| crystal | case | theory | remark | ΔG‡ at 25 °C (maximum rise in G from the reactants or any prior on- or off-path minimum) [kJ mol⁻¹] | log10 of the reaction rate per bond in 1/s from the Eyring equation at 25 °C with 1 M etchant |
|---|---|---|---|---|---|
| Zr-O bond breaking by H3PO4(aq) in ZrO2 modeled as a Zr(OH)3-OZr(OH)3 cluster | 3 further explicit waters, etchant at 1 mol/L, a path on which the metal first binds the new group | r2SCAN-D4/SMD//B3LYP-D4 | this method missed its lab check; the metal has fewer neighbors than in many solids, so may react far more easily than its film; the metal may hold too few waters; ωB97M-V's barriers on metals are below measured ones; forms with a further bridge, which can be much lower, were left out | 49.5 | 4.1 |